Calculated properties

compound  system  theory  remark  density of atomic contacts across the interface between film-side O and electrode-side Mo [per nm²]  min. contact length (film O to electrode Mo) [Å]  interatomic distance averaged over O(film)···Mo(electrode) contacts [Å]  density of atomic contacts across the interface between film-side Hf and electrode-side Mo [per nm²]  min. contact length (film Hf to electrode Mo) [Å]  interatomic distance averaged over Hf(film)···Mo(electrode) contacts [Å]
a shorted capacitor of polar (Pca21) Hf0.5Zr0.5O2 (001) between Mo(110) electrodes  8 cation planes thick, ordered alloy, bcc Mo strained to fit the film, abrupt single-domain model, polarization counted from cubic fluorite, with Pt in place of the metal of the electrode's first plane at its top interface, polarized away from the top interface, at the interface that the polarization points toward  r²SCAN+rVV10  not checked against measurements; an electrode reconstructed; the film reconstructed here  11.4  2.10  2.17  13.9  2.80  3.30